Task: estimate the r2SCAN+rVV10 result for the hafnium tin bromide HfSnBr6 (space group P-31c).
Answer: hole effective mass m_h* in the (001) plane 2.3 m_e and effective hole mass along the crystallographic c axis 2.3 m_e

Task: estimate the r2SCAN result for the Ti-Ni-Pd compound TiNiPd3 (space group C2/m).
Answer: Ti 3d projected DOS at the Fermi level (states/eV per Ti atom) 0.58, Ni 3d projected DOS at the Fermi level (states/eV per Ni atom) 0.59 and Pd 4d projected DOS at the Fermi level (states/eV per Pd atom) 0.32

Q: What does r2SCAN give for the Gd-Rh-Ag compound Gd3Rh2Ag (space group P4/mmm)?
A: The bare intraband plasma frequency ħω_p is 4.65 eV, the minimum Drude plasma frequency over polarization directions is 4.09 eV, the energy of the lowest plasmon mode is 11.45 eV, the Q_LSP (−ε′/ε″) at 633 nm is 0.25, the solar energy absorption of an opaque layer is 43 % and the VLT (10 nm film) is 37 %.

Q: What does r2SCAN give for the Ta-Nb-Be compound Ta2NbBe9 (space group R-3m)?
A: The ρ × λ (worst axis) is 24.0 ×10⁻¹⁶ Ω m².